First-principles data

PBE gives ScInAlN3 [P3m1, No. 156] (+1.8% shear, axes [1-100] and [0001]) a calculated bandgap of 0.95 eV.

LDA gives Mg2SSe [P3m1, No. 156] a calculated bandgap of 2.50 eV.